Q: What does HSE06-D3(BJ)//r²SCAN+rVV10 with a ωB97M-V cluster correction give for the reaction PH2C(CH3)3(g) → PHC(CH3)3* + H* (dissociative adsorption) at the two atoms of one dimer (bare Ge and bare Ge) on otherwise hydrogen-covered germanium (001)-(2×1) surface (periodic surface cell, 2.56 nm²) (remark: not checked against measurements)?
A: The energy of adsorption before reaction, with negative values for bound states is -1.54 eV and the product energy referenced to the separated reactants is -2.01 eV.

Q: What does HSE06-D3(BJ)//r²SCAN+rVV10 give for the reaction SiHCl3(g) → SiHCl2* + Cl* (dissociative adsorption) at two bonded surface atoms (bare Si and bare Si) on Si(110) surface with all other surface sites capped by H (periodic surface cell, 1.25 nm²) (remark: not checked against measurements)?
A: The energy of adsorption before reaction, with negative values for bound states is -0.54 eV and the product energy referenced to the separated reactants is -2.59 eV.

Q: What does RPBE//r²SCAN+rVV10 give for the etch step (*O)3Si(OH) + HF(g) → (*O)3SiF + H2O(g) (HF replacing OH) on a-SiO₂ with a free-OH surface coverage of 1.4 groups/nm² (Si site with initial Si-O bond lengths of 1.62, 1.64, 1.64 and 1.66 Å, cleavage of the 1.62 Å bond, 1.45 nm² surface cell) (remark: not checked against measurements; one patch of a glass that a learned potential made; one site of one small amorphous model; the surface is metastable, as it has a lower form)?
A: The energy change on adsorption of the intact reactant (negative if bound) is -0.06 eV.

Task: estimate the RPBE//r²SCAN+rVV10 result for the etch step (*N)2Si(OH)2 + H2O(g) → (*N)Si(OH)3 + *NH (H2O breaking the Si-N back bond; once the site has reacted with 1 H2O) on amorphous Si₃N₄ functionalized with NH₂ (4.3/nm²) and NH (4.3/nm²) (site: Si, initial bonds: O 1.63 Å, O 1.66 Å, N 1.75 Å, N 1.79 Å, bond broken: 1.75 Å, cell area: 1.16 nm²) (remark: not checked against measurements; one patch of a glass that a learned potential made; one site of one small amorphous model; the surface is metastable, as it has a lower form).
Answer: energy change on adsorption of the intact reactant (negative if bound) -0.15 eV and product energy relative to the separated reactants at the best site found -0.86 eV

Task: estimate the RPBE//r²SCAN+rVV10 result for the reaction NH3(g) → NH2* + H* (dissociative adsorption) at neighbouring atoms of two dimers in one row (bare Ge and bare Ge) on clean Si(001)-(2×1) (periodic surface cell, 2.36 nm²) (remark: not checked against measurements; the adsorbed state is at another site).
Answer: energy of adsorption before reaction, with negative values for bound states -1.09 eV

Q: What does HSE06-D3(BJ)//r²SCAN+rVV10 give for the etch step SOCl2(g) → Cl (on 2 Hf) + SOCl (on 2 Hf and 1 O) (SOCl2 breaking its S-Cl bond) on clean m-HfO₂(001) (1.06 nm^2 surface supercell) (remark: not checked against measurements; the surface is metastable, as it has a lower form)?
A: The energy of adsorption before the reaction step (negative if bound) is -1.50 eV and the energy of reaction, separated reactants to product is -3.48 eV.

Q: What does RPBE//r²SCAN+rVV10 give for the reaction AlCl3(g) → AlCl2* + Cl* (dissociative adsorption; AlCl2 goes to the Ga adatom and Cl to the Ga rest atom) at an adatom and the nearest rest atom (bare Ga and bare Ga) on clean GaN(0001)-2×2 with Ga adatoms (1.05 nm² cell) (remark: not checked against measurements)?
A: The energy of adsorption before reaction, with negative values for bound states is -1.24 eV.

Task: estimate the ωB97M-V//r²SCAN+rVV10 with a CCSD(T) cluster correction result for the reaction H(g) + Cl* → HCl(g) (abstraction by a radical) at a surface C atom on otherwise H-covered (0001̄) surface of 4H-SiC (co-adsorbed H on an adjacent C, slab supercell with 0.98 nm² surface area per side) (remark: not checked against measurements).
Answer: energy of adsorption before reaction, with negative values for bound states 0.00 eV, E(separated products) − E(separated reactants) -0.76 eV, pre-desorption reaction energy, from separated reactants to adsorbed products -0.95 eV and product desorption energy 0.19 eV

Task: estimate the r²SCAN+rVV10 result for the reaction O-H* + SiMe3(NMe2) → O-SiMe3* + HNMe2 (first ligand exchange) on hydroxylated alpha-Al₂O₃ (0001) surface with 15.3 bridging OH groups per square nanometre (periodic surface cell, 1.37 nm²) (remark: not checked against measurements).
Answer: energy of adsorption before reaction, with negative values for bound states -0.82 eV and E(separated products) − E(separated reactants) -0.56 eV

Task: estimate the rev-vdW-DF2//r²SCAN+rVV10 result for the etch step HF(g) → F (on 1 Ga) + H (on 1 As) (HF splitting its H-F bond, starting over Ga and As) on clean GaAs(110) surface (supercell cross-section 1.35 nm²) (remark: not checked against measurements).
Answer: energy change on adsorption of the intact reactant (negative if bound) -0.48 eV, relative energy of the product (separated reactants = 0) -0.59 eV and energy of the same dissociation (from the separated reactants to its lowest product found, which may be bonded otherwise than in the equation) -0.79 eV

Q: What does rev-vdW-DF2//r²SCAN+rVV10 give for the reaction HfCl4 → HfCl3* + Cl* (dissociative adsorption) on bare bixbyite In2O3(111) (periodic surface cell, 1.78 nm²) (remark: not checked against measurements; other bonds change too)?
A: The energy of adsorption before reaction, with negative values for bound states is -2.17 eV and the product energy referenced to the separated reactants is -2.26 eV.